Computed values

Task: estimate the PBEsol + spin-orbit coupling result for Ta5Mo4Mn (space group P4/mmm).
Answer: critical temperature for superconductivity with Coulomb parameter μ* = 0.10 0.00 K and critical temperature for superconductivity with Coulomb parameter μ* = 0.16 0.00 K

Q: What does PBEsol + spin-orbit coupling give for Sc3P2Te (space group P6_3/mmc)?
A: The critical temperature for superconductivity with Coulomb parameter μ* = 0.10 is 0.00 K and the critical temperature for superconductivity with Coulomb parameter μ* = 0.16 is 0.00 K.

Task: estimate the DFT (r2SCAN) result for NbCoSi (space group Pnma).
Answer: critical temperature for superconductivity with Coulomb parameter μ* = 0.10 0.00 K and critical temperature for superconductivity with Coulomb parameter μ* = 0.16 0.00 K

Q: What does DFT (r2SCAN) give for La3Te4 (space group I-43d)?
A: The critical temperature for superconductivity with Coulomb parameter μ* = 0.10 is 5.7 K and the critical temperature for superconductivity with Coulomb parameter μ* = 0.16 is 3.7 K.

Task: estimate the DFT (r2SCAN) result for Ba3Al2Ge2 (space group Immm).
Answer: critical temperature for superconductivity with Coulomb parameter μ* = 0.10 0.23 K and critical temperature for superconductivity with Coulomb parameter μ* = 0.16 0.00 K

Task: estimate the DFT (r2SCAN) result for cubic Laves phase SrPd2 (space group Fd-3m).
Answer: critical temperature for superconductivity with Coulomb parameter μ* = 0.10 0.00 K and critical temperature for superconductivity with Coulomb parameter μ* = 0.16 0.00 K

Task: estimate the PBEsol + spin-orbit coupling result for BaRuIrGe2 (space group I-4m2).
Answer: critical temperature for superconductivity with Coulomb parameter μ* = 0.10 0.00 K and critical temperature for superconductivity with Coulomb parameter μ* = 0.16 0.00 K

Q: What does PBEsol + spin-orbit coupling give for InTe-II?
A: The critical temperature for superconductivity with Coulomb parameter μ* = 0.10 is 2.6 K and the critical temperature for superconductivity with Coulomb parameter μ* = 0.16 is 1.2 K.

Task: estimate the DFT (r2SCAN) result for TaW (space group Cm).
Answer: critical temperature for superconductivity with Coulomb parameter μ* = 0.10 0.28 K and critical temperature for superconductivity with Coulomb parameter μ* = 0.16 0.00 K

Q: What does PBEsol + spin-orbit coupling give for LiLaSn2 (space group Cmcm)?
A: The critical temperature for superconductivity with Coulomb parameter μ* = 0.10 is 0.25 K and the critical temperature for superconductivity with Coulomb parameter μ* = 0.16 is 0.00 K.

Task: estimate the DFT (r2SCAN) result for Sr2Rh2Zn3 (space group C2/m).
Answer: critical temperature for superconductivity with Coulomb parameter μ* = 0.10 0.13 K and critical temperature for superconductivity with Coulomb parameter μ* = 0.16 0.00 K

Q: What does PBEsol + spin-orbit coupling give for ThRh2 (space group P6_3/mmc)?
A: The critical temperature for superconductivity with Coulomb parameter μ* = 0.10 is 0.00 K and the critical temperature for superconductivity with Coulomb parameter μ* = 0.16 is 0.00 K.

Task: estimate the PBEsol + spin-orbit coupling result for TiW3 (space group Fm-3m).
Answer: critical temperature for superconductivity with Coulomb parameter μ* = 0.10 0.27 K and critical temperature for superconductivity with Coulomb parameter μ* = 0.16 0.00 K

Q: What does DFT-PBEsol give for Ni8Ge2B3 (space group Pmmn)?
A: The critical temperature for superconductivity with Coulomb parameter μ* = 0.10 is 0.00 K and the critical temperature for superconductivity with Coulomb parameter μ* = 0.16 is 0.00 K.

Q: What does DFT (r2SCAN) give for ordered Zr0.5Ti0.5N (space group P4/mmm)?
A: The critical temperature for superconductivity with Coulomb parameter μ* = 0.10 is 20 K and the critical temperature for superconductivity with Coulomb parameter μ* = 0.16 is 14 K.

Q: What does PBEsol + spin-orbit coupling give for Hf2Al (space group I4/mcm)?
A: The critical temperature for superconductivity with Coulomb parameter μ* = 0.10 is 2.0 K and the critical temperature for superconductivity with Coulomb parameter μ* = 0.16 is 0.76 K.

Task: estimate the DFT (r2SCAN) result for SrAu2 (space group Imma).
Answer: critical temperature for superconductivity with Coulomb parameter μ* = 0.10 0.00 K and critical temperature for superconductivity with Coulomb parameter μ* = 0.16 0.00 K

Q: What does PBEsol + spin-orbit coupling give for Ta4NbRh (space group Cmmm)?
A: The critical temperature for superconductivity with Coulomb parameter μ* = 0.10 is 0.00 K and the critical temperature for superconductivity with Coulomb parameter μ* = 0.16 is 0.00 K.

Q: What does PBEsol + spin-orbit coupling give for TiPt5Ga (space group P4/mmm)?
A: The critical temperature for superconductivity with Coulomb parameter μ* = 0.10 is 0.00 K and the critical temperature for superconductivity with Coulomb parameter μ* = 0.16 is 0.00 K.

Q: What does DFT (r2SCAN) give for PtAuAl4 (space group P4/mmm)?
A: The critical temperature for superconductivity with Coulomb parameter μ* = 0.10 is 0.61 K and the critical temperature for superconductivity with Coulomb parameter μ* = 0.16 is 0.00 K.

Q: What does DFT (r2SCAN) give for Ag2Al5 (space group R-3m)?
A: The critical temperature for superconductivity with Coulomb parameter μ* = 0.10 is 1.1 K and the critical temperature for superconductivity with Coulomb parameter μ* = 0.16 is 0.17 K.

Task: estimate the DFT (r2SCAN) result for Ni5Al3 (space group Cmmm).
Answer: critical temperature for superconductivity with Coulomb parameter μ* = 0.10 0.00 K and critical temperature for superconductivity with Coulomb parameter μ* = 0.16 0.00 K

Q: What does DFT (r2SCAN) give for NiRhP (space group P4/nmm)?
A: The critical temperature for superconductivity with Coulomb parameter μ* = 0.10 is 0.00 K and the critical temperature for superconductivity with Coulomb parameter μ* = 0.16 is 0.00 K.

Q: What does PBEsol + spin-orbit coupling give for HfCo2Si2 (space group I4/mmm)?
A: The critical temperature for superconductivity with Coulomb parameter μ* = 0.10 is 0.00 K and the critical temperature for superconductivity with Coulomb parameter μ* = 0.16 is 0.00 K.